clean, unfunctionalized surface of amorphous HfO2, tricarbonyl(trimethylenemethane)ruthenium adsorbed on a full inhibitor layer of aniline (bound by aniline → C6H6N* + H*; 1.7 per nm²), less one molecule per cell,, A = 1.19 nm², P = 10 Pa | transition-state theory on optB88-vdW//r2SCAN+rVV10 (remark: not checked against measurements; one patch of a glass that a learned potential made; the reference layer relaxed to a lower form; with estimated vibrations) | log10 θ_mol,eq (fractional, non-reactive) at 250 °C -3.5
hydroxylated hexagonal La2O3(0001), with 10.0 OH per nm², bis(ethylcyclopentadienyl)ruthenium adsorbed on a full inhibitor layer of aniline (bound by aniline + OH* → C6H6N* + H2O; 3.3 per nm²), less one molecule per cell,, 1.20 nm² cell, gas at 10 Pa | transition-state theory on ωB97M-V//r2SCAN+rVV10 (remark: not checked against measurements; the slab has a lower form; the surface has many forms, and lower ones may exist; with estimated vibrations) | log10 θ_mol,eq (fractional, non-reactive) at 250 °C -4.2
clean W(110), bis(acetylacetonato)dioxomolybdenum adsorbed on a full inhibitor layer of acetylacetone (enol) (bound by Hacac → C5H7O2* + ½ H2; 2.7 per nm²), less one molecule per cell,, A = 1.48 nm², P = 10 Pa | transition-state theory on rev-vdW-DF2//r2SCAN+rVV10 (remark: not checked against measurements; with estimated vibrations) | log10 θ_mol,eq (fractional, non-reactive) at 250 °C 0.0
Si(100)-(2×1), with one H on each dimer atom, carrying the product of Si-H* + Mo(NMe2)4 → Si-Mo(NMe2)3* + HNMe2, H2 adsorbed, A = 1.18 nm², P = 10 Pa | transition-state theory on HSE06-D3(BJ)//r2SCAN+rVV10 (remark: not checked against measurements; the precursor's own reaction is doubtful) | log10 θ_mol,eq (fractional, non-reactive) at 250 °C -10.4
amorphous MoO3 slab with a surface OH density of 4.1 per nm², modeling the native oxide on molybdenum, HfCl4 adsorbed on a full inhibitor layer of ethanol (bound by EtOH + OH* → C2H5O* + H2O; 3.4 per nm²), less one molecule per cell,, A = 1.46 nm², P = 10 Pa | transition-state theory on HSE06-D3(BJ)//r2SCAN+rVV10 (remark: not checked against measurements; one patch of a glass that a learned potential made; with estimated vibrations) | log10 θ_mol,eq (fractional, non-reactive) at 250 °C -0.4
clean (001) surface of C54-type TiSi2, H2O adsorbed on a full inhibitor layer of pyridine (bound by pyridine → C5H4N* + H*; 3.8 per nm²), A = 1.57 nm², P = 10 Pa | transition-state theory on rev-vdW-DF2//r2SCAN+rVV10 (remark: r2SCAN+rVV10 missed its lab check on layers' densities and losses; the slab has a lower form) | log10 θ_mol,eq (fractional, non-reactive) at 250 °C -8.7
clean Ru(0001), H2O adsorbed on a full inhibitor layer of butanoic acid (bound by nPrCOOH → C4H7O2* + ½ H2; 6.3 per nm²), A = 1.57 nm², P = 10 Pa | transition-state theory on r2SCAN+rVV10 (remark: this method missed its lab check on layers' densities and losses; includes a rearrangement of the surface) | log10 θ_mol,eq (fractional, non-reactive) at 250 °C -4.5
pristine (100) surface of TiN, bis(ethylcyclopentadienyl)ruthenium adsorbed on a full inhibitor layer of imidazole (bound by imidazole → C3H3N2* + ½ H2; 3.9 per nm²), A = 1.78 nm², P = 10 Pa | transition-state theory on r2SCAN+rVV10 (remark: not checked against measurements; with estimated vibrations) | log10 θ_mol,eq (fractional, non-reactive) at 250 °C -6.6
Si0.5Ge0.5(100)-2×1 surface with one hydrogen atom bonded to each end of every dimer, Si3H8 adsorbed, A = 1.22 nm², P = 10 Pa | transition-state theory on r2SCAN+rVV10 (remark: not checked against measurements; one random arrangement of the alloy) | log10 θ_mol,eq (fractional, non-reactive) at 250 °C -9.3
bare Cu(111), Co(CO)3(NO) adsorbed on a full inhibitor layer of aniline (bound by aniline → C6H6N* + ½ H2; 5.4 per nm²), 1.48 nm² cell, gas at 10 Pa | transition-state theory on r2SCAN+rVV10 (remark: not checked against measurements; with estimated vibrations) | log10 θ_mol,eq (fractional, non-reactive) at 250 °C -10.8
clean Mo(110), MoO2Cl2 adsorbed on a full inhibitor layer of octylphosphonic acid (bound by OctPO3H2 → PC8H18O3* + ½ H2; 5.9 per nm²), A = 1.54 nm², P = 10 Pa | transition-state theory on rev-vdW-DF2//r2SCAN+rVV10 (remark: not checked against measurements; with estimated vibrations) | log10 θ_mol,eq (fractional, non-reactive) at 400 °C -9.4
bare Pnma-NiSi(010) (b < a, c), tetrakis(dimethylamido)hafnium adsorbed on a full inhibitor layer of aniline (bound by aniline → C6H6N* + H*; 2.7 per nm²), less one molecule per cell,, A = 1.13 nm², P = 10 Pa | transition-state theory on r2SCAN+rVV10 (remark: not checked against measurements; the slab has a lower form; with estimated vibrations) | log10 θ_mol,eq (fractional, non-reactive) at 250 °C -5.0
pristine (100) surface of TiC, MoOCl4 adsorbed, A = 1.21 nm², P = 10 Pa | transition-state theory on r2SCAN+rVV10 (remark: not checked against measurements) | log10 θ_mol,eq (fractional, non-reactive) at 250 °C 0.0
a-SiO2 with a surface OH coverage of 4.1 per nm², H2 adsorbed on a full inhibitor layer of dichlorodimethylsilane (bound by SiMe2Cl2 + H* → SiC2H6Cl* + HCl; 2.8 per nm²), A = 1.45 nm², P = 10 Pa | transition-state theory on r2SCAN+rVV10 (remark: this method missed its lab check on layers' densities and losses; one patch of a glass that a learned potential made; the slab has a lower form) | log10 θ_mol,eq (fractional, non-reactive) at 250 °C -7.7
hydroxylated w-ZnO(0001) with 5.6 bridging OH nm⁻², bis(ethylcyclopentadienyl)ruthenium adsorbed, A = 1.08 nm², P = 10 Pa | transition-state theory on r2SCAN+rVV10 (remark: not checked against measurements; the polar slab has an unscreened field) | log10 θ_mol,eq (fractional, non-reactive) at 250 °C -3.3
bare Co(0001), bis(tert-butylimido)bis(dimethylamido)molybdenum adsorbed, 1.47 nm² cell, gas at 10 Pa | transition-state theory on rev-vdW-DF2//r2SCAN+rVV10 (remark: this method missed its lab check on desorption) | log10 θ_mol,eq (fractional, non-reactive) at 250 °C 0.0
clean, unfunctionalized surface of amorphous Al2O3, tricarbonyl(trimethylenemethane)ruthenium adsorbed on a full inhibitor layer of (dimethylamino)trimethylsilane (bound by SiMe3(NMe2) → SiC4H12N* + CH3*; 0.9 per nm²), A = 1.11 nm², P = 10 Pa | transition-state theory on HSE06-D3(BJ)//r2SCAN+rVV10 (remark: not checked against measurements; one patch of a glass that a learned potential made; with estimated vibrations) | log10 θ_mol,eq (fractional, non-reactive) at 250 °C -4.7
bare CoSi2(111), ending in a Si-Co-Si trilayer, tricarbonyl(trimethylenemethane)ruthenium adsorbed, 1.10 nm² cell, gas at 10 Pa | transition-state theory on optB88-vdW//r2SCAN+rVV10 (remark: not checked against measurements; a lower, reacted state exists; includes a rearrangement of the surface; the adsorbed molecule has a nearly broken bond) | log10 θ_mol,eq (fractional, non-reactive) at 250 °C 0.0
β-Si3N4(0001) with 6.0 Si-H and 6.0 NH per nm², MoF6 adsorbed, 1.50 nm² cell, gas at 10 Pa | transition-state theory on r2SCAN+rVV10 (remark: not checked against measurements; includes a rearrangement of the surface; the adsorbed molecule has a nearly broken bond) | log10 θ_mol,eq (fractional, non-reactive) at 250 °C 0.0
amorphous Ta2O5 with an OH density of 4.7 nm⁻², functionalized through Ru(chd)(CO)3 → Ru(chd)(CO)2* + CO, chd = cyclohexadiene, H2 adsorbed, A = 1.27 nm², P = 10 Pa | transition-state theory on optB88-vdW//r2SCAN+rVV10 (remark: not checked against measurements; one patch of a glass that a learned potential made; the precursor's own reaction is doubtful; the slab has a lower form) | log10 θ_mol,eq (fractional, non-reactive) at 250 °C -7.3
bare β-Mo2N(001), HfCl4 adsorbed, 1.44 nm² cell, gas at 10 Pa | transition-state theory on rev-vdW-DF2//r2SCAN+rVV10 (remark: not checked against measurements; its electronic state is in doubt; r2SCAN+rVV10's magnetism here may be an artefact; the slab has a lower form) | log10 θ_mol,eq (fractional, non-reactive) at 250 °C 0.0